Simulation summary

| compound | space group | system | method | result |
|---|---|---|---|---|
| ordered Ta0.5Nb0.5P | #44 | Imm2 order with 17% unlike pairs | DFT (r2SCAN) | relative energy taking the Imm2 atomic ordering with 33% unlike-species pairs as zero 0.511 meV/atom |
| BiSbSTe2 | - | freestanding sheet, +1% biaxial strain in its plane | DFT (PBE) | avg. NN distance r_NN 2.982 Å; thickness between the outermost atoms 6.953 Å; d_min(Bi–first shell) 2.991 Å; longest Bi–neighbour distance in the first coordination sphere 3.080 Å |